## oxygen vacancy (V_O) in low-density amorphous InGaZnO4 (ρ = 5.24 g/cm³), realization no. 1 of the 168-atom cell, electron chemical potential at the CBM, atomic reference ½O2
r2SCAN meta-GGA results
remark: a learned potential made the glass; not checked against measurements
min. E_f over sites (charge state +2): 2.41 eV
min. E_f over sites (charge state 0): 2.60 eV

## SiClOCH(CH2N(CH3)2)(CH3)(ads) on Ni2Si(100) with Ni surface termination (δ phase, axis convention b < a < c)
rev-vdW-DF2 results
remark: this method missed its lab check
formation energy (against CH4(g), NH3(g), H2O(g), SiH4(g), HCl(g) and H2(g)): 0.44 eV

## wurtzite BN, 180° domain wall, (11-20) wall plane, inversion domain boundary of armchair type, +2% equibiaxial strain ⊥ c
r2SCAN meta-GGA results
remark: not checked against measurements
domain wall formation energy per unit area: 845 mJ/m²
domain-wall migration barrier per unit area: 943.9 mJ/m²
polarization change across the domain wall: 413.5 μC cm⁻²

## gaseous TiCpH, name: (cyclopentadienyl)hydridotitanium
binary-encounter-Bethe (BEB) theory on Hartree-Fock orbitals with an ωB97M-V threshold results
remark: not checked against measurements; Hartree-Fock's electronic state may differ from DFT's
electron-impact TICS at 8 eV: 0.195 Å²
electron-impact TICS at 10 eV: 0.689 Å²
electron-impact TICS at 12 eV: 1.86 Å²
electron-impact TICS at 15 eV: 3.50 Å²
electron-impact TICS at 20 eV: 6.56 Å²
electron-impact TICS at 30 eV: 10.9 Å²

## the aqueous cleavage of the Ge-S bond of Ge(OH)3-SGeH3 (a cluster model of sulfur-passivated germanium) by H3PO4, 3 further explicit waters, etchant at 1 mol/L, associative path
r2SCAN-D4/SMD//B3LYP-D4 results
remark: this method missed its lab check
Gibbs free energy barrier at 25 °C (largest rise from the reactants or any preceding minimum): 70.0 kJ mol⁻¹
log10 of the pseudo-first-order Eyring rate constant per bond in s⁻¹ at 25 °C and 1 mol/L etchant: 0.5

## La3Pd5Si (Imma), axes a < c < b
r2SCAN meta-GGA results
length of lattice vector a: 7.491 Å
b: 13.202 Å
c-axis lattice parameter: 7.670 Å

## reaction ZrH3Cl(g) → ZrH2Cl(g) + H(g)
PBE0-D3(BJ)//ωB97X-D3(BJ) results
remark: not checked against measurements; a structure keeps a stray imaginary mode
0 K bond dissociation energy: 2.92 eV

## gaseous RuF3(NH2), name: amidotrifluororuthenium
binary-encounter-Bethe (BEB) theory on Hartree-Fock orbitals with an ωB97M-V threshold results
remark: not checked against measurements; its ionization threshold is unsure; Hartree-Fock's electronic state may differ from DFT's; a ground state's spin is unsure
electron-impact TICS at 12 eV: 0.0548 Å²
electron-impact TICS at 15 eV: 0.218 Å²
electron-impact TICS at 20 eV: 1.39 Å²
electron-impact TICS at 30 eV: 4.22 Å²
electron-impact TICS at 50 eV: 7.24 Å²
electron-impact TICS at 70 eV: 8.49 Å²

## S-for-Ru substitution at the CSL interface of RuAl(110) and TiN(111) (Ti-terminated), 1 solute per 1.64 nm², 13:21 surface unit cell match, twist angle 11.3°, TiN strain 1.7% and -1.2%
RPBE results
remark: the same calculation in r2SCAN missed its lab check; an idealized interface, with no sites tried inside the TiN; the conductor would break within itself first
effect of solute on work of separation, per solute atom, Rice-Wang (positive = cohesion-enhancing, negative = embrittling), TiN-side fracture surface carrying the solute: -3.17 eV

## ZrO2:La (Pca2₁, 6.25% cation-site substitution, 1.56% of O sites vacant for charge balance), (001) thin film under -2% epitaxial strain, equal biaxial, one Zr30La2O63 SQS supercell, single-domain, Cartesian 1 along the longest lattice vector of the polar cell, 3 along +P with fluorite as the zero of polarization
r2SCAN+rVV10 results
remark: not checked against measurements
C11: 395 GPa
C22: 340 GPa
C33: 380 GPa
C23: 141 GPa
C13: 134 GPa
C12: 167 GPa

## surface reaction Co(PF2)(PF3)_ads → Co(PF2)_ads + PF3_ads at the Al/Co-terminated (110) surface of CoAl
RPBE//rev-vdW-DF2 results
remark: this method puts whole depositions too far uphill
reaction energy for separately adsorbed reactants and products: -0.11 eV

## a-In-Zn-O (In:Zn = 5:1) containing an H_i defect, in charge state +1, bonded as H–O(In)3 with O–In distances 2.23, 2.23, 2.27 Å, next O 1.88 Å from H
r2SCAN meta-GGA results
remark: a learned potential made the glass; this method's wavenumbers just missed their lab check
harmonic wavenumber of the O–H stretching mode: 3292 cm^-1
R_O-H: 0.988 Å
H Bader charge: 0.61 e

## bare Ru(0001), surface Ru atom (bonded to H and 9 Ru, and to Si of the adsorbate; 0.1 Å above the adsorbate-free surface's top heavy atom; one of 4 alike) beside reacted Si2H6 (split into H2Si2 (on Ru) and 4 × H (on Ru)), coverage 0.99 per nm²
RPBE ΔSCF on r2SCAN+rVV10 geometries results
remark: its lab check passed, but had no case like this; other products may be lower
EB(Ru 3d5/2) (EF = 0, calibrated to one experimental line): 279.64 eV
ΔBE(Ru 3d5/2) vs. the substrate peak: -0.36 eV

## gaseous SnF4(NMe3), name: tetrafluoro(trimethylamine)tin
ωB97M-V//ωB97X-D3(BJ) results
energy change of the cation on relaxation from the neutral geometry (cation consists of weakly bound fragments): -2.33 eV
E(anion, optimized) − E(anion, neutral geometry): -1.28 eV

## clean molybdenum (110) surface, octylphosphonic acid adsorbed, 1.54 nm² periodic slab model
r2SCAN+rVV10 results
remark: crowded by its periodic images
shortest distance from the molecule's O to the surface's Mo: 2.22 Å
maximum adsorption-induced P–O bond stretching in the molecule: 5 %
net Bader charge of the adsorbed molecule: -0.27 e

## thermally activated atomic layer deposition of NiSi2 on the Si termination of NiSi2(111) by alternating exposure to Ni(N,N,N',N'-tetramethylethylenediamine)Cl2 and then SiH2Cl2, doses: 10 Pa for 2 s then 100 Pa for 10 s, with 5 s purges, tmeda: tetramethylethylenediamine
a mean-field microkinetic model on rev-vdW-DF2 (worse than guessing on published processes) results
remark: this model missed its lab check; growth from the precursor alone may be false; the model has no sink for the precursor's carbon, so any that stays limits growth; some by-products' volatility is assumed; saturation is unsure, as dense layers rebuild the surface; self-limited growth, off the film's composition; the amount may depend on the film's assumed reach
net Ni gain per ALD cycle at a substrate temperature of 300 °C: 9.1 atoms/nm²
net Si gain per ALD cycle at a substrate temperature of 300 °C: 11 atoms/nm²

## the gas-phase dissociative ionization e⁻ + FeCl2(CO) → FeCl2⁺ + CO + 2 e⁻
r2SCAN-D4//ωB97X-D3(BJ) results
remark: not checked against measurements
thermochemical threshold at 0 K: 10.36 eV

## gas-phase ion-pair dissociation e⁻ + WCl4 → WCl3⁺ + Cl⁻ + e⁻
B2GP-PLYP-D3(BJ)//ωB97X-D3(BJ) results
remark: not checked against measurements; a ground state's spin is unsure
thermochemical threshold at 0 K: 8.54 eV

## alpha-GaN, Au_i, M_tot = 0 μ_B at q = +1, M_tot = 1 μ_B at q = 0, metastable state at q = +1
r2SCAN meta-GGA results
total mass-weighted distortion ΔQ (+1/0): 5.57 amu^½ Å
largest single-atom relaxation between charge states +1 and 0: 0.61 Å

## amorphous In-Ga-Zn-O (In:Ga:Zn = 2:1:2), O atom (bonded to 1 In and 2 Zn; 3.11 Å from the defect) at an O vacancy holding one H (charge +1; as H on metal; the missing O was bonded to 3 In; nearest metals In at 2.1 Å, In at 2.1 Å, In at 2.6 Å, In at 3.3 Å and Zn at 3.5 Å)
HSE06 on r2SCAN geometries results
remark: such values missed their lab check; a learned potential made the glass
nuclear quadrupole coupling constant C_Q of ¹⁷O: 5.14 MHz

## amorphous TiO2 with 4.1 OH per nm², reaction [C2H3O2]* + MoCl5 → Cl* + [C2H3O2]MoCl4* at a full inhibitor layer of acetic acid (bound by AcOH + OH* → C2H3O2* + H2O; 4.1 per nm²), less one molecule per cell,, 1.46 nm² cell
HSE06-D3(BJ)//r2SCAN+rVV10 results
remark: not checked against measurements; one patch of a glass that a learned potential made; other bonds change too
adsorbed-product state energy with respect to the isolated reactants: -0.71 eV

## the gas-phase protolysis Al(CH3)2Cl + H2O2 → Al(CH3)2(OOH) + HCl
ωB97X-D3(BJ) results
298 K reaction entropy at 1 bar: -24.6 J/(mol K)
ΔZPE of reaction: -8.9 kJ mol⁻¹

## gas-phase dissociation MgEt(OH) → Mg(OH) + C2H5
r2SCAN-D4//ωB97X-D3(BJ) results
remark: not checked against measurements
0 K bond dissociation energy: 2.09 eV

## bare Co(0001) substrate, ordered monolayer of the phosphonic acid C11H25O4P (R-PO(OH)2 → RPO3H* + ½ H2, R = 11-hydroxyundecyl), coverage 4.76 molecules nm⁻², 1 per surface cell
rev-vdW-DF2 results
remark: not checked against measurements; uncertain by about 0.2 μB
spin moment change Δms of the FM slab on coating: 0.0 μB per molecule